Simulation summary

GaN (gallium mononitride), V_N–Be_Ga center, charge +1, spin 1/2, about C3v symmetry, nucleus: N with 4 Ga at 1.90 to 1.98 Å, 1.9 Å from the atom with the most spin, mean of 6 alike by r2SCAN on HSE06 geometries (remark: this charge is never the stable one) → quadrupole coupling eQVzz/h of ¹⁴N 0.63 MHz, net spin on the atom (in its Voronoi cell) 0.026 electrons